| Formula | Symmetry | System | Method | Remark | Result |
|---|---|---|---|---|---|
| ordered GeTe0.5Se0.5 | R3m, No. 160 | at 600 K | r²SCAN+rVV10 | - | a-axis lattice thermal conductivity of a single 100 nm grain 1.6 W/(m K); κ_L ∥ b (within one 100 nm grain) 1.6 W/(m K); lattice thermal conductivity along the c axis within a single 100 nm grain 0.30 W/(m K) |
| 1T-platinum diselenide | P-3m1, No. 164 | at 300 K | r²SCAN+rVV10 | - | 3rd-order/2nd-order force ratio in percent for thermal displacements with classical statistics 14; 4ph percentage of the scattering rate of heat-carrying modes 4; percentage of lattice thermal conductivity from wave-like tunnelling 0.00 |
| KZrSnF7 | Pmna | - | r2SCAN | - | frequency of the strongest IR mode 413 cm⁻¹; integrated IR intensity (strongest peak) 849 km/mol; total infrared intensity 3639 km/mol; max. polar LO freq. 561 cm⁻¹ |
| NaEr(SO4)2 | P21/m, No. 11 | at 300 K | r2SCAN | - | 50% quantile of the κ_L-weighted phonon frequency distribution for a 100 nm grain size 60 cm⁻¹; 90% quantile of the κ_L-weighted phonon frequency distribution for a 100 nm grain size 249 cm⁻¹ |
| Mn5Ge3 | P63/mcm, No. 193 | at 300 K | r2SCAN | - | frequency at 50% cumulative lattice thermal conductivity 86 cm⁻¹; frequency at 90% cumulative lattice thermal conductivity 226 cm⁻¹ |
| K2Pt(IO3)6 | R-3, No. 148 | p-type carriers | r²SCAN+SOC | The holes are so heavy that they may hop rather than move in bands, which the calculation assumes | maximum S²σ/τ at 300 K 3.4 ×10¹⁰ W/(m K² s); maximum S²σ/τ at 600 K 2.7 ×10¹⁰ W/(m K² s); maximum S²σ/τ at 900 K 2.2 ×10¹⁰ W/(m K² s) |
| CuIn4SbS8 | R3m | - | r2SCAN | - | Fermi-level DOS including spin-orbit effects 0.018 per eV per atom |
| LiCaAs | Pnma, No. 62 | at 600 K | r2SCAN | - | lattice thermal conductivity 2.5 W/(m K); lattice thermal conductivity κ_l in the absence of isotopic disorder 2.5 W/(m K); lattice thermal conductivity at a grain size of 100 nm 2.1 W/(m K); lattice thermal diffusivity 1.3 mm²/s; C_V 1.97 MJ/(m³ K); C_v-weighted anharmonic phonon linewidth as % of frequency 3.4 |
| ZnIn2Te4 | I-4 | - | r²SCAN+SOC | - | σ/τ at zero doping and T = 600 K 5.3e-05 ×10¹⁸ per Ω m s; σ/τ at zero doping and T = 900 K 0.0046 ×10¹⁸ per Ω m s |
| SrAg2SnSe2S2 | C2 | electrons | r²SCAN+SOC | The undoped crystal's own electrons and holes change the coefficient by 10 μV/K or more up to 10¹⁸ per cm³ at 600 K and up to 10¹⁹ at 900 K, and the second set's often at heavier doping and lower temperature too. Those values hang on the gap, and on giving electrons and holes the same relaxation time. r2SCAN usually makes a gap too narrow. HSE06 gives these bands a gap of 0.83 eV | thermopower at 900 K for a doping level of 1e+18 cm⁻³ -66 uV/K; thermopower at 900 K for a doping level of 1e+19 cm⁻³ -243 uV/K; thermopower at 900 K for a doping level of 1e+20 cm⁻³ -139 uV/K; thermopower at 900 K for a doping level of 1e+21 cm⁻³ -77 uV/K |
| Ca4MgS5 | Immm, No. 71 | electron carriers | HSE06+SOC | - | thermopower at 600 K for a doping level of 1e+18 cm⁻³ -588 uV/K; thermopower at 600 K for a doping level of 1e+19 cm⁻³ -391 uV/K; thermopower at 600 K for a doping level of 1e+20 cm⁻³ -201 uV/K; thermopower at 600 K for a doping level of 1e+21 cm⁻³ -63 uV/K |
| MoSBr | F-43m, No. 216 | p-type carriers | HSE06+SOC | The holes are so heavy that they may hop rather than move in bands, which the calculation assumes | thermopower at 900 K for a doping level of 1e+18 cm⁻³ 819 uV/K; thermopower at 900 K for a doping level of 1e+19 cm⁻³ 638 uV/K; thermopower at 900 K for a doping level of 1e+20 cm⁻³ 440 uV/K; thermopower at 900 K for a doping level of 1e+21 cm⁻³ 242 uV/K |
| sodium hexanitroiridate(III) (Na3Ir(NO2)6) | R-3m, No. 166 | - | r2SCAN | - | Fröhlich α (electrons) 9.03; valence-band Fröhlich constant 5.82; average LO phonon energy 39 meV |
| Au3InTiTe4 | P-43m | - | r²SCAN+rVV10 | without LO-TO splitting | highest optical phonon frequency at Γ 262 cm⁻¹ |
| Ca2AlF7 | Pnma | electrons | r²SCAN+SOC | - | thermopower at 900 K for a doping level of 1e+18 cm⁻³ -574 uV/K; thermopower at 900 K for a doping level of 1e+19 cm⁻³ -376 uV/K; thermopower at 900 K for a doping level of 1e+20 cm⁻³ -189 uV/K |
| C15 ZrMo2 | Fd-3m | - | r2SCAN | - | √⟨u²⟩ per Cartesian component for Zr at 0 K 0.035 angstrom; √⟨u²⟩ per Cartesian component for Mo at 0 K 0.033 angstrom |